crystal  case  method  remark  result
chlorinated m-HfO2(-111) with 2.3 terminal Cl and 6.9 bridging Cl per nm²  recoil ejection of HfCl3 from the surface, kick along the outward normal to the group HfCl3 as a whole with ligands that it shared with its neighbours, which has 4 Hf-O and 5 Cl-Hf bonds to the surface and whose Hf lies 2.16 Å below the highest atom, 1.31 nm² cell at 0 K  r²SCAN  not checked against measurements  frozen-atom removal energy (to take neutral HfCl3 far away with every atom frozen) 15.31 eV
reconstructed amorphous InGaZnO4 with OH, plus 1.7 HCl per nm²  recoil ejection of Cl from the surface, kick along the outward normal to the Cl atom, which has 1 Cl-Ga bond to the surface and is outermost, 1.16 nm² cell at 0 K  PBEsol on r2SCAN geometries  not checked against measurements; a learned potential made the glass  frozen-atom removal energy (to take neutral Cl far away with every atom frozen) 4.70 eV
H/Al(111) at a coverage of 3.6 atoms/nm²  recoil ejection of AlH from the surface, kick along the outward normal to the group AlH as a whole, which has 6 Al-Al bonds to the surface and whose Al lies 1.61 Å below the highest atom, 0.83 nm² cell at 0 K  r2SCAN+rVV10 on r2SCAN geometries  the same calculation in r2SCAN missed its lab check on differences between elements' cohesive energies  frozen-atom removal energy (to take neutral AlH far away with every atom frozen) 3.34 eV